V2LiO4 (P21/m), uniaxial [001] strain of -3% by PBEsol → D(E) averaged from about 0.4 eV below to about 0.4 eV above EF 0.527 states/eV per atom, spin polarization around the Fermi energy 84.70 %, maximum local spin moment 1.347 Bohr magnetons
Nb4Ta3ZrN8 (P3m1), pressurized to 9 GPa by r2SCAN → D(E) averaged from about 0.4 eV below to about 0.4 eV above EF 0.211 states/eV per atom
PdCo3 (Imm2), magnetic ordering: ferromagnetic by PBE → D(E) averaged from about 0.4 eV below to about 0.4 eV above EF 0.938 states/eV per atom, spin polarization around the Fermi energy -69.75 %, maximum local spin moment 1.857 Bohr magnetons
ordered TiSi0.625Ge0.375 (Cm), pressurized to 4 GPa by PBE → D(E) averaged from about 0.4 eV below to about 0.4 eV above EF 0.571 states/eV per atom
MoHfTa2Se8 (P3m1) by PBE+D3(BJ) → D(E) averaged from about 0.4 eV below to about 0.4 eV above EF 0.434 states/eV per atom
Mo2WZrS8 (Pmm2), uniaxial [100] strain of -2% by PBE+D3(BJ) (remark: doubtful: the average over energy may be far from the value at the Fermi level itself, and can even change the other way) → D(E) averaged from about 0.4 eV below to about 0.4 eV above EF 0.298 states/eV per atom
LuPtBi (P4/nmm) by optB86b-vdW (remark: doubtful) → D(E) averaged from about 0.4 eV below to about 0.4 eV above EF 0.389 states/eV per atom
Si7Ge3Sn4 (R3m), pressurized to 3 GPa by r2SCAN → D(E) averaged from about 0.4 eV below to about 0.4 eV above EF 0.098 states/eV per atom